DFT results

[PBEsol+U+V] monoclinic CrVP2S6 (#5), element: Cr: mean U_LR = 6.82 eV, mean extended Hubbard parameter V for metal–ligand pairs (linear response) = 0.47 eV, d-orbital contribution to the valence band maximum from PBEsol+U+V = 23 %
[PBEsol+U+V] β-MnS (F-43m), element: Mn: mean U_LR = 6.09 eV, mean extended Hubbard parameter V for metal–ligand pairs (linear response) = 0.39 eV, d-orbital contribution to the valence band maximum from PBEsol+U+V = 20 %
[PBEsol+U+V] monoclinic manganese sesquioxide (#9), element: Mn: mean U_LR = 7.66 eV, mean extended Hubbard parameter V for metal–ligand pairs (linear response) = 1.15 eV, d-orbital contribution to the valence band maximum from PBEsol+U+V = 19 %
[PBEsol+U+V] calcite-type FeBO3 (R-3c), element: Fe: mean U_LR = 6.19 eV, mean extended Hubbard parameter V for metal–ligand pairs (linear response) = 0.97 eV, d-orbital contribution to the valence band maximum from PBEsol+U+V = 8 %